Computed values

Formula; Case; Theory; Remark; Result
(101)-oriented α-cristobalite SiO2 with 4.9 single surface silanol groups per square nanometer; "etch step (*O)SnF3 + HF(g) + H2O(g) → *OH + H2O(g) + SnF4(g) (HF breaking the last Sn-O back bond, with H2O as the proton's relay; once the site has reacted with 2 HF; Sn in place of the reacting Si atom; the site also has a dative bond to *OH), 1.63 nm² cell"; HSE06-D3(BJ)//r²SCAN+rVV10; -; "computed E_gap (thin slab, incl. surface states, before reaction) 6.84 eV; highest occupied orbital energy of the initial slab on the absolute vacuum scale -9.62 eV; slab LUMO energy vs. vacuum before the reaction step -2.78 eV"
bare Si0.5Ge0.5(100), with buckled dimers (p(2×2)); etch step Br2(g) → Br (on 1 Ge) + Br (on 1 Si) (Br2 breaking its Br-Br bond), 1.22 nm² cell; HSE06-D3(BJ)//r²SCAN+rVV10; "its k-points omit Γ, so the gap may be too wide; one random arrangement of the alloy"; "computed E_gap (thin slab, incl. surface states, before reaction) 0.92 eV; highest occupied orbital energy of the initial slab on the absolute vacuum scale -5.43 eV; slab LUMO energy vs. vacuum before the reaction step -4.51 eV; computed Eg of the thin slab with adsorbed products, surface states included 1.06 eV"
H-terminated Si(100)-(2×1) (one H per dimer atom); "etch step (*Si)2(*SiH)CH + HCl(g) → (*Si)2CH2 + *SiHCl (HCl breaking the C-Si dimer bond; C in place of the reacting Si atom), 1.18 nm² cell"; HSE06-D3(BJ)//r²SCAN+rVV10; its k-points omit Γ, so the gap may be too wide; "computed E_gap (thin slab, incl. surface states, before reaction) 2.08 eV; highest occupied orbital energy of the initial slab on the absolute vacuum scale -5.43 eV; slab LUMO energy vs. vacuum before the reaction step -3.35 eV; computed HOMO–LUMO gap of the thin slab at the transition state, including surface states 2.16 eV; computed Eg of the thin slab with adsorbed products, surface states included 2.16 eV"
a-Si3N4 surface model with 4.3 NH2 sites and 4.3 NH sites per nm²; etch step (*N)3Si(NH2) + H2O(g) → (*N)2Si(NH2)(OH) + *NH (H2O breaking the Si-N back bond), at the Si that starts bonded to N at 1.73, N at 1.73, N at 1.79 and N at 1.79 Å, whose 1.79 Å bond breaks, 1.16 nm² cell; HSE06-D3(BJ)//r²SCAN+rVV10; "one patch of a glass that a learned potential made; one site of one small amorphous model; the surface is metastable, as it has a lower form"; "computed E_gap (thin slab, incl. surface states, before reaction) 4.34 eV; highest occupied orbital energy of the initial slab on the absolute vacuum scale -5.17 eV; slab LUMO energy vs. vacuum before the reaction step -0.83 eV; computed HOMO–LUMO gap of the thin slab at the transition state, including surface states 4.44 eV"
bare (10-10) surface of AlN; etch step HBr(g) → Br (on 1 Al) + H (on 1 N) (HBr splitting its H-Br bond, starting over Al and N), 0.93 nm² cell; HSE06-D3(BJ)//r²SCAN+rVV10; -; "computed E_gap (thin slab, incl. surface states, before reaction) 3.89 eV; highest occupied orbital energy of the initial slab on the absolute vacuum scale -6.34 eV; slab LUMO energy vs. vacuum before the reaction step -2.45 eV; computed Eg of the thin slab with adsorbed products, surface states included 3.73 eV"
bare (10-10) surface of GaN; etch step CH3Cl(g) → CH3 (on 1 N) + Cl (on 1 Ga) (CH3Cl breaking its C-Cl bond), 0.99 nm² cell; r²SCAN+rVV10; -; "computed E_gap (thin slab, incl. surface states, before reaction) 1.92 eV; computed HOMO–LUMO gap of the thin slab at the transition state, including surface states 1.84 eV; computed Eg of the thin slab with adsorbed products, surface states included 1.72 eV"
fluorinated anatase TiO2(101), with 5.2 terminal F and 5.2 bridging F per nm²; etch step *TiF2 + HF(g) → *TiF2-F + H (on 1 F) (HF splitting its H-F bond), 1.16 nm² cell; HSE06-D3(BJ)//r²SCAN+rVV10; -; "computed E_gap (thin slab, incl. surface states, before reaction) 4.07 eV; highest occupied orbital energy of the initial slab on the absolute vacuum scale -10.55 eV; slab LUMO energy vs. vacuum before the reaction step -6.48 eV; computed HOMO–LUMO gap of the thin slab at the transition state, including surface states 4.07 eV"
monolayer h-BN; reaction MoCl5 → MoCl4* + Cl* (dissociative adsorption), 1.35 nm² cell; HSE06-D3(BJ)//r²SCAN+rVV10; -; "computed energy gap of the unreacted thin slab including surface states 6.08 eV; top of the slab's occupied states referenced to vacuum before the step -7.00 eV; energy of the slab's lowest unoccupied state relative to the vacuum level before reaction -0.92 eV"
fluorinated monoclinic ZrO2(-111), with 18.0 F per nm²; etch step HF(g) → F (on 1 Zr) + H (on 1 O) (HF splitting its H-F bond, starting over Zr and O), 1.33 nm² cell; HSE06-D3(BJ)//r²SCAN+rVV10; the surface is metastable, as it has a lower form; "computed E_gap (thin slab, incl. surface states, before reaction) 5.85 eV; highest occupied orbital energy of the initial slab on the absolute vacuum scale -10.5 eV; slab LUMO energy vs. vacuum before the reaction step -4.65 eV; computed HOMO–LUMO gap of the thin slab at the transition state, including surface states 5.78 eV"
H-covered AlN(0001); neutral In atom on Al's site, H on three top atoms in four, 1.00 nm² cell; r²SCAN+rVV10; "includes a rearrangement of the surface; its k-points omit Γ, so the gap may be too wide"; "computed gap of the thin slab with its surface states (with In in the top atomic layer (a covered site)) 4.09 eV; computed gap of the thin slab with its surface states (with In in the top atomic layer (a threefold site)) 2.49 eV"
amorphous Si2N2O with 1.7 × 10¹⁴ NH2/cm², 3.4 × 10¹⁴ OH/cm² and 3.4 × 10¹⁴ NH/cm²; etch step (*NH)2(*O)Si(OH) + HCl(g) → (*NH)(*O)SiCl(OH) + *NH2 (HCl breaking the Si-N back bond), at the Si that starts bonded to O at 1.62, O at 1.66, N at 1.70 and N at 1.73 Å, whose 1.73 Å bond breaks, 1.18 nm² cell; HSE06-D3(BJ)//r²SCAN+rVV10; "its edge-sharing tetrahedra may be unusually reactive; one patch of a glass that a learned potential made; one site of one small amorphous model; the surface is metastable, as it has a lower form"; computed Eg of the thin slab with adsorbed products, surface states included 4.97 eV
Br-terminated Ge(100)-(2×1) (one Br per dimer atom); "etch step (*Ge)2GeBr2 + HF(g) → (*Ge)GeBr2F + *GeH (HF breaking the Ge-Ge back bond; once the site has reacted with 1 Br2), 1.28 nm² cell"; HSE06-D3(BJ)//r²SCAN+rVV10; "includes the strain of a crowded layer; its k-points omit Γ, so the gap may be too wide"; "computed E_gap (thin slab, incl. surface states, before reaction) 1.42 eV; highest occupied orbital energy of the initial slab on the absolute vacuum scale -6.21 eV; slab LUMO energy vs. vacuum before the reaction step -4.79 eV"
H/4H-SiC(0001) at a coverage of one H on every surface Si site; etch step (*C)3SiH + H2O(g) → (*C)2SiH(OH) + *CH (H2O breaking the Si-C back bond), 0.98 nm² cell; HSE06-D3(BJ)//r²SCAN+rVV10; on the hexagonally stacked one of this polytype's two terraces; "computed E_gap (thin slab, incl. surface states, before reaction) 3.44 eV; highest occupied orbital energy of the initial slab on the absolute vacuum scale -6.51 eV; slab LUMO energy vs. vacuum before the reaction step -3.07 eV; computed HOMO–LUMO gap of the thin slab at the transition state, including surface states 3.37 eV; computed Eg of the thin slab with adsorbed products, surface states included 3.39 eV"
H-covered Si(001)-2×1; neutral Sn atom on Si's site, 2.36 nm² cell; HSE06-D3(BJ)//r²SCAN+rVV10; its k-points omit Γ, so the gap may be too wide; "computed gap of the thin slab with its surface states (with Sn in the sixth atomic layer) 1.77 eV; highest occupied level of the slab (with Sn in the sixth atomic layer, relative to vacuum) -5.23 eV; lowest unoccupied level of the slab (with Sn in the sixth atomic layer, relative to vacuum) -3.46 eV; computed gap of the thin slab with its surface states (with Sn in the ninth atomic layer) 1.77 eV; highest occupied level of the slab (with Sn in the ninth atomic layer, relative to vacuum) -5.23 eV; lowest unoccupied level of the slab (with Sn in the ninth atomic layer, relative to vacuum) -3.46 eV"
hydroxylated monoclinic HfO2(-111), with 2.3 terminal OH and 2.3 bridging OH per nm²; reaction O-H* + AlMe2Cl → O-AlMeCl* + CH4 (first ligand exchange), 1.31 nm² cell; HSE06-D3(BJ)//r²SCAN+rVV10; -; "computed energy gap of the unreacted thin slab including surface states 5.93 eV; top of the slab's occupied states referenced to vacuum before the step -7.75 eV; energy of the slab's lowest unoccupied state relative to the vacuum level before reaction -1.82 eV; computed HOMO–LUMO gap of the thin slab at the TS (including surface states) 4.91 eV; computed post-reaction bandgap of the thin slab with surface states included and any volatile product desorbed 5.87 eV; highest occupied level of the slab relative to the vacuum level after the reaction and removal of any gaseous product -7.83 eV"